Calculated properties

trigonal ordered Rb0.5K1.5TeO3 (space group P3) by r²SCAN+rVV10 => density 3.82 g/cm³, cohesive energy 3.81 eV/atom
orthorhombic TiMo3B4 (space group Amm2) by r²SCAN => density 7.67 g/cm³, energy above competing phases 5 meV/atom, cohesive energy 6.48 eV/atom, states at Fermi level 0.45 per eV per atom
orthorhombic Pr7P5Te (space group Cmcm) by r²SCAN => density 5.69 g/cm³, energy above competing phases 9 meV/atom, states at Fermi level 0.37 per eV per atom
monoclinic Sr23BeHf4O32 (space group Cm) by r²SCAN0 => density 5.27 g/cm³, energy above competing phases 56 meV/atom
orthorhombic Co2N (space group Pnnm) by r²SCAN => density 7.97 g/cm³, energy above competing phases 197 meV/atom, cohesive energy 4.56 eV/atom, states at Fermi level 0.30 per eV per atom; vs experimental value: density 7.66 g/cm³ (X-ray density)
monoclinic AgAlP2S6 (space group C2) by r²SCAN+D4 => density 3.17 g/cm³, energy above competing phases -14 meV/atom
Sc2Pd (space group Fd-3m) by r²SCAN+rVV10 => density 5.47 g/cm³, energy above competing phases -51 meV/atom, cohesive energy 4.95 eV/atom, states at Fermi level 0.72 per eV per atom
YNi3Sn2 (space group P-62m) by r²SCAN => density 8.05 g/cm³, energy above competing phases 8 meV/atom, cohesive energy 4.51 eV/atom, states at Fermi level 0.61 per eV per atom
tetragonal ordered Mg0.5Cd0.5SiSb2 (space group I-4) by r²SCAN => density 4.67 g/cm³, energy above competing phases 78 meV/atom, cohesive energy 2.84 eV/atom
orthorhombic CdGaSbTe (space group I212121) by r²SCAN+rVV10 => density 5.69 g/cm³, energy above competing phases 77 meV/atom, cohesive energy 2.70 eV/atom
rhombohedral TaBe3 (space group R-3m) by r²SCAN => density 8.32 g/cm³, energy above competing phases -47 meV/atom, cohesive energy 5.10 eV/atom, states at Fermi level 0.25 per eV per atom; vs experimental value: density 8.345 g/cm³ (X-ray density)
rock-salt CaO (space group Fm-3m) by r²SCAN => density 3.38 g/cm³, energy above competing phases -965 meV/atom, cohesive energy 5.68 eV/atom; vs experimental value: density 3.35 g/cm³ (theoretical density), cohesive energy 5.46 eV per atom (atomization enthalpy at 298 K, from measured heats, thermochemical cycle)
monoclinic Ba8In6O17 (space group C2/m) by r²SCAN => density 6.22 g/cm³, energy above competing phases 80 meV/atom, cohesive energy 4.85 eV/atom
monoclinic Na3Ti2Si2O8(PO4) (space group Cc) by r²SCAN+rVV10 => density 3.08 g/cm³, energy above competing phases 32 meV/atom, cohesive energy 5.91 eV/atom
tetragonal TiBi (space group P4/nmm) by r²SCAN+rVV10 => density 8.80 g/cm³, energy above competing phases 38 meV/atom, cohesive energy 3.96 eV/atom, states at Fermi level 0.67 per eV per atom
cubic Ca2Ge (space group Fm-3m) by r²SCAN => density 2.75 g/cm³, energy above competing phases -75 meV/atom, cohesive energy 3.41 eV/atom
monoclinic Pb15CuS48 (space group Cm) by r²SCAN+rVV10 => density 4.75 g/cm³, energy above competing phases 91 meV/atom, cohesive energy 3.33 eV/atom
KCu7P8N16 (space group I-4), no spin by B3LYP => density 4.81 g/cm³
rhombohedral In6Se3S2 (space group R-3m) by r²SCAN+rVV10 => density 5.94 g/cm³, energy above competing phases 82 meV/atom, cohesive energy 3.27 eV/atom, states at Fermi level 0.19 per eV per atom
hexagonal Lu6TaBi2 (space group P-62m) by r²SCAN => density 11.08 g/cm³, energy above competing phases 7 meV/atom, cohesive energy 4.68 eV/atom, states at Fermi level 0.51 per eV per atom
orthorhombic LaNi5Si2 (space group Immm) by r²SCAN => density 7.32 g/cm³, energy above competing phases 59 meV/atom, cohesive energy 5.08 eV/atom, states at Fermi level 0.51 per eV per atom
triclinic AsTeSe2 (space group P1) by r²SCAN+rVV10 => density 4.70 g/cm³, energy above competing phases 67 meV/atom, cohesive energy 2.77 eV/atom
tetragonal Ag2CdSiS4 (space group I-4) by r²SCAN+rVV10 => density 4.57 g/cm³, energy above competing phases -4 meV/atom, cohesive energy 3.66 eV/atom
monoclinic Sn4SeBr6 (space group Cm) by r²SCAN+rVV10 => density 5.15 g/cm³, energy above competing phases 34 meV/atom, cohesive energy 3.05 eV/atom